- Zn$_{8}$Al$_{7}$SbAs$_{8}$S$_{8}$ [#160], (10$\bar{1}$1)-oriented surface: r²SCAN (remark: may be polar) surface energy 0.74 J/m^2
- SbP$_{9}$ [#11]: HSE theoretical direct gap E$_{g}$^dir 1.82 eV, theoretical fundamental gap including spin–orbit effects 1.63 eV
- BaNi$_{2}$(AsO$_{4}$)$_{2}$ [#148]: r2SCAN+U+rVV10 magnetic moment 0.00 Bohr magnetons per atom
- magnesium zinc oxide (Mg$_{3}$Zn$_{11}$O$_{14}$) [#8]: r2SCAN+rVV10 compression modulus 148 GPa
- LiCuSi2B12 [C2/m]: r²SCAN E$_{form}$ -0.10 eV/atom
- lutetium hafnium nitride (LuHfN$_{2}$) [#166], (10$\bar{1}$4)-oriented surface: r²SCAN WF 1.71 eV
- Hf-Co-Sn compound Hf$_{4}$Co$_{7}$Sn$_{4}$ [#215], elements: metals: r²SCAN ΔE for the lowest-energy site swap of two unlike atoms 2.58 eV
- hafnium zirconium oxide (Hf$_{3}$ZrO$_{8}$) [#2]: r²SCAN ε(0) 18.1
- cadmium nickel oxide (Cd$_{4}$Ni$_{3}$O$_{10}$) [#14]: HSE theoretical bandgap energy 2.00 eV
- Sr6O5Cl2 [R-3m]: r2SCAN+rVV10 modulus of rigidity 28 GPa, elastic modulus (E) 70 GPa
- Rh-Cd-Sn compound RhCdSn [#216]: r²SCAN E$_{form}$ -0.27 eV/atom
- NaBa2SrCdAsS3 [R3m], (0001) surface: r²SCAN surface energy 0.33 J/m^2